Calculated properties

Compound  Space group  Method  Remark  Net moment [μB per atom]
BaAgF6  R-3m  DFT-r2SCAN  the magnetic order is undecided  0.1
NaSr5Mn6O18  P6_3/mcm  DFT-r2SCAN  -  0.0
Ta3Re2C  P4_132  DFT-r2SCAN  -  0.0
Na6TaSbS8  P-4  r²SCAN+rVV10  -  0.0
Bi2O3  R-3c  DFT-r2SCAN  -  0.0
Ac3MgIr  R3m  r²SCAN+rVV10  -  0.0
ReTe3  I4mm  r²SCAN+rVV10  -  0.0
Be8Hg2Po7Te3  P1  DFT-r2SCAN  -  0.0
BaAgGe  P6_3/mmc  DFT-r2SCAN  -  0.0
LiSr4SbS3  P6_3/mmc  r²SCAN+rVV10  -  0.0
ZnGeP2  Pna21  DFT-r2SCAN  -  0.0
NaLiCdTe2  Cmc2_1  r²SCAN+rVV10  -  0.0
MgBe2F6  P4_32_12  DFT-r2SCAN  -  0.0
layered hexagonal MgMoN2  -  DFT-r2SCAN  -  0.0
Hf7Sn2N6  P-6m2  DFT-r2SCAN  -  0.0
ScSe2  P-3m1  r²SCAN+rVV10  -  0.0